Calculated properties

Compound & System & Theory & Remark & F-C bond distance [Å] & Height relative to the topmost heavy atom of the surface before adsorption [Å] \\
\hline
pristine AlN (10$\bar{1}$0) facet & F atom (bonded to C; one of 4 alike) of intact adsorbed hexafluoroacetylacetone (enol), coverage 1.08 per nm² & r2SCAN+rVV10 & at best metastable, as a reacted form is lower & 1.31 & 3.7 \\